LAK on r2SCAN geometries predicts that diamond-structure Si (Fd-3m) in which Al replaces 0.463% of the atoms (N_Al = 2.3×10²⁰ cm⁻³) (periodic array of neutral dopants, at the undoped r2SCAN lattice, no spin-orbit coupling) (remark: the same calculation in HSE06 missed its lab check) has a free-hole optical mass m_opt of 0.367 m_e and an unscreened plasma energy ħω_p of 0.929 eV.
PBE0-D3(BJ)/SMD//B3LYP-D4 predicts that the aqueous Hf(OH)3-OHf(OH)3 + OH⁻ reaction (Hf–O cleavage, HfO2 cluster model) (2 further explicit waters, etchant at 1 mol/L, hydrolysis) (remark: this method missed its lab check; the change with temperature is unreliable; the metal has fewer neighbors than in many solids, so may react far more easily than its film; the metal may hold too few waters; ωB97M-V's barriers on metals are below measured ones; forms with a further bridge, which can be much lower, were left out) has a log10 of the per-bond transition state theory rate in s⁻¹ at 80 °C in 1 M etchant of 5.2.
r²SCAN predicts that an H atom (of a hydroxyl; nearest O at 0.981 and 1.69 Å; its O has Zn at 1.91 Å (which has 5 O), In at 2.10 Å (5 O)) at interstitial H (charge -1; as a hydroxyl; nearest metals Zn at 2.4 Å, In at 2.7 Å, Ga at 2.7 Å, Zn at 2.7 Å and In at 2.8 Å) in amorphous In-Ga-Zn oxide (In:Ga:Zn = 1:3:2) (remark: such values missed their lab check, which had only other elements; a learned potential made the glass; metals trap two of the electrons, and in HSE06 such forms are almost never as stable as charge +1; includes a lasting rearrangement of the glass) has a nuclear quadrupole coupling constant C_Q of ²H of 0.235 MHz and an asymmetry parameter η of the electric field gradient tensor of 0.07.
HSE06 on r2SCAN geometries predicts that SiGe:In (F-43m, N_In = 8.7×10²⁰ cm⁻³, 3.7% of Ge sites) (ordered alloy, periodic array of neutral dopants, at the undoped r2SCAN lattice, no spin-orbit coupling) (remark: not checked against measurements; the Fermi level is uncertain) has a height of the valence-band maximum (VBM) above the Fermi energy of 0.334 eV and a Fermi level position below the conduction band minimum of 1.233 eV.
LAK + Boltzmann transport with a constant relaxation time predicts that TaNiAs (Pnma) (r2SCAN structure, axes b < a < c) (remark: the same calculation in r2SCAN missed its lab check on Hall coefficients for a constant mean free path; a component's sign depends on the scattering that is assumed) has an ordinary R_H (B ∥ a, B → 0, 295 K) of 10.7 ×10⁻¹⁰ m³/C, a normal Hall coefficient at 295 K (low field along b, negative for n-type conduction) of 52.4 ×10⁻¹⁰ m³/C, an ordinary Hall coefficient R_0 in the low-field limit (T = 295 K, H ∥ c, negative for electrons) of -0.418 ×10⁻¹⁰ m³/C and an ordinary R_H at 295 K (low-field limit, directional average, negative if electron-like) of 20.9 ×10⁻¹⁰ m³/C.
HSE06 on r2SCAN geometries predicts that an O atom (bonded to 2 In and 1 Ga; 3.18 Å from the defect) at an O vacancy (charge +2; the missing O was bonded to 3 In and 1 Ga; nearest metals In at 2.1 Å, Ga at 2.3 Å, In at 2.5 Å, In at 3.0 Å and Ga at 3.3 Å) in InGaZnO4 in the amorphous state (remark: such values missed their lab check; a learned potential made the glass; includes a lasting rearrangement of the glass) has a NQCC C_Q for ¹⁷O of 4.98 MHz.
r2SCAN+rVV10//rev-vdW-DF2 gives AlH2(CH3)(ads) on RuAl(100) with Al termination (remark: the same calculation in rev-vdW-DF2 missed its lab check) a surface binding energy of the adsorbate, E_b (negative if bound) of -2.67 eV and an E_form (ref. Al(s), CH4(g), H2(g)) of -0.92 eV.
ωB97M-V/SMD//B3LYP-D4 predicts that the cleavage of the Si(OH)2-Si backbond by HF2⁻ in water on an edge of the H-capped Si10 cage model of Si(100) (3 further explicit waters, etchant at 1 mol/L, associative path) (remark: this method missed its lab check) has a ΔG of the product complex vs. separated reactants (25 °C) of -84.0 kJ/mol.
r2SCAN+rVV10 gives octafluorocyclobutane adsorbed on Ru(0001), with a quarter layer of O in hcp hollows (2×2) (coverage 0.99 per nm², intact) (remark: not checked against measurements) an adsorption energy, negative when adsorption is favourable of -0.53 eV.
PBEsol ΔSCF on r2SCAN+rVV10 geometries gives a surface O atom (bonded to 3 Al, and to Si of the adsorbate; 0.2 Å below the adsorbate-free surface's top heavy atom) beside reacted SiH2Cl2 (split into SiH2 (on O) and 2 × Cl (on Al)) on clean α-Al2O3(0001) surface (coverage 0.73 per nm²) (remark: its lab check passed, but had no case like this; other products may be lower) a binding energy E_b of the oxygen 1s level with respect to the vacuum level of the surface without adsorbates (calibrated to one measured line) of 536.30 eV and an O 1s relative binding energy (substrate line set to zero) of 0.84 eV.
HSE06 on r2SCAN geometries gives an O atom (bonded to 1 In, 1 Ga and 2 Zn; 3.45 Å from the defect) at interstitial H (charge -1; as a hydroxyl; nearest metals Ga at 2.5 Å, Ga at 2.6 Å, Zn at 2.7 Å, Zn at 2.7 Å and Zn at 3.0 Å) in amorphous mixed oxide of indium, gallium and zinc in the atomic proportions 2:1:2 (remark: such values missed their lab check; a learned potential made the glass; it may ionize in a larger cell; metals trap two of the electrons, and in HSE06 such forms are almost never as stable as charge +1; includes a lasting rearrangement of the glass) a NQCC C_Q for ¹⁷O of -1.66 MHz.
r2SCAN + T-matrix and Boltzmann transport predicts that the Ag_Al defect in 2H-AlN (charge -2, no free-carrier scattering, 1e20 defects/cm³, 300 K, relaxation-time approximation) (remark: this method missed its lab check on dopants that give free carriers; the defect's scattering is probably a little low) has a phonon frequency at 50% cumulative lattice thermal conductivity of 5.6 THz and a mean free path below which phonons carry 50% of the heat of 86 nm.
RPBE predicts that Ag at the coincidence interface of Cu(111) with N-terminated TiN(111) (one solute atom per 0.66 nm², matched at 4:3 surface cells, rotated by 30°, TiN strained by -2.4% and -2.4%) (remark: the same calculation in r2SCAN missed its lab check; an idealized interface, with no sites tried inside the TiN) has a Rice-Wang change in work of separation per solute atom, solute on the TiN fracture surface (negative if embrittling) of -0.04 eV.
ωB97M-V//PBE0-D3(BJ) gives the gas-phase reaction TiCl4(CO) → TiCl4 + CO (remark: not checked against measurements) a DH_298 (bond dissociation enthalpy) of -4.4 kJ/mol, a reaction Gibbs free energy at 298 K and 1 bar of -43 kJ/mol, a reaction Gibbs free energy at 500 K and 1 bar of -71 kJ/mol and a reaction Gibbs free energy at 700 K and 1 bar of -99 kJ/mol.
GGA-PBEsol gives the band of the bend of OH bonded to Hf (one mode per cell) at the reacting site before the step O-H* + HfBr4 → O-HfBr3* + HBr on hydroxylated m-HfO2(-111) surface (OH coverage: 2.3 nm⁻² terminal, 2.3 nm⁻² bridging) (1.3 nm² cell) (remark: such values missed their lab check in r2SCAN+rVV10) a harmonic vibrational wavenumber ν̃ of 686 1/cm.
optB88-vdW//rev-vdW-DF2 gives the reaction SiH3Br* → SiH3* + Br* on Si-terminated TiSi(210) (axes b < c < a) (remark: the same calculation in rev-vdW-DF2 missed its lab check; it probably has a faster way to split) an E_TS − E_IS, with the adsorbed reactant as initial state of 0.01 eV and a saddle-point energy with respect to the gaseous reactant of -1.49 eV.